First-principles data

HSE06 hybrid DFT predicts that an aluminum dopant on a silicon site next to a phosphorus dopant on a silicon site in zircon (ZrSiO₄) (charge +1, spin 1/2, about Cs symmetry, nucleus: Si with 4 O at 1.63 Å, 3.32 Å from the atom with the most spin) (remark: the isotropic part lacks core polarization) has a ²⁹Si A-tensor principal component of least magnitude of 0.79 MHz, a ²⁹Si principal hyperfine coupling constant (intermediate in magnitude) of 1.66 MHz and a ²⁹Si A-tensor eigenvalue of greatest magnitude of 1.86 MHz.

HSE06 hybrid DFT gives an aluminum dopant on a silicon site next to an oxygen-on-nitrogen antisite defect in sinoite (disilicon dinitride oxide) (charge +1, spin 1/2, about C1 symmetry, nucleus: Si with 1 O at 1.60 Å and 3 N at 1.70 to 1.76 Å, 1.76 Å from the atom with the most spin) (remark: the isotropic part lacks core polarization) a ²⁹Si A-tensor principal component of least magnitude of 24.3 MHz, a ²⁹Si principal hyperfine coupling constant (intermediate in magnitude) of 24.8 MHz and a ²⁹Si A-tensor eigenvalue of greatest magnitude of 25.1 MHz.

HSE06 hybrid DFT gives Pt on Si's site next to Sn on Si's site in diamond cubic Si (Fd-3m) (charge +1, spin 1/2, about Cs symmetry, nucleus: Si with 3 Si at 2.33 to 2.36 Å and 1 Sn at 2.55 Å, 6.22 Å from the atom with the most spin) (remark: the isotropic part lacks core polarization) a ²⁹Si A-tensor principal component of least magnitude of -5.87 MHz, a ²⁹Si principal hyperfine coupling constant (intermediate in magnitude) of -5.88 MHz and a ²⁹Si A-tensor eigenvalue of greatest magnitude of -19.6 MHz.

HSE06 hybrid DFT gives Mg on Si's site next to interstitial O in 4H-SiC (P63mc) (4H polytype, charge +1, spin 1/2, on the quasi-cubic site of Si, about C1 symmetry, nucleus: Si with 4 C at 1.86 to 1.90 Å, 1.87 Å from the atom with the most spin) (remark: the isotropic part lacks core polarization) a ²⁹Si A-tensor principal component of least magnitude of 27.6 MHz, a ²⁹Si principal hyperfine coupling constant (intermediate in magnitude) of 28.4 MHz and a ²⁹Si A-tensor eigenvalue of greatest magnitude of 29.9 MHz.